First-principles data

CrPt4Pd (Pmmm)
functional: r²SCAN+rVV10
V/N: 14.8 Å³/atom